- Li4PbSiP4 (space group Amm2): GGA-PBEsol formation energy per atom -0.14 eV atom⁻¹
- GeHfO4 (space group Cmmm): rSCAN (remark: doubtful: it includes the strain energy of another functional's geometry) formation energy per atom -2.82 eV atom⁻¹
- α-titanium nitride bromide (space group Pmmn), +1.5% biaxial strain in the (001) plane: LDA+U (remark: doubtful) hole eff. mass (directional harmonic avg.) 0.342 m₀
- Ag5CdSn2 (space group Pmm2), +2% uniaxial strain along [100]: optB88-vdW calculated band gap Eg 0.00 eV